Compound; Space group; Functional; Remark; ΔH_f [eV per atom]; expt.
Sb8Te5S7; Pm; rVV10; -; -0.23; -
Ti2Ge; I4/mmm; DFT-PBEsol; -; -0.66; -
NbTi2Ru3; P4/mmm; revTPSS; doubtful: it includes the strain energy of another functional's geometry; -0.59; -
InCu2; Cmcm; vdW-DF3-opt1; doubtful: it includes the strain energy of another functional's geometry; 0.03; InCu2 (η, P63/mmc): formation enthalpy = -24 kJ/mol, or -0.0829 eV/atom